Calculated properties

[r²SCAN] CaLaAu3 (Cmcm, No. 63): ρλ figure of merit along the worst transport axis = 19.7 ×10⁻¹⁶ Ω m²
[r²SCAN] WNi3Rh4 (Pmma, No. 51): theoretical band gap E_g = 0.0 eV
[r²SCAN] Pd6PtCu (P4/mmm, No. 123): site-projected magnetic moment of Pt = 0.38 μ_B, site-projected magnetic moment of Cu = 0.04 μ_B
[r²SCAN] Mg2Fe3Ge4 (Fmmm, No. 69): nearest-neighbour Fe–Ge distance = 2.44 Å, Mg–Mg nearest-neighbor distance = 2.92 Å